| crystal | symmetry | system | functional | ionization energy [eV] |
|---|---|---|---|---|
| titanium orthosilicate | P21/c | (001) facet, 9.5 Å slab | optPBE-vdW | 6.62 |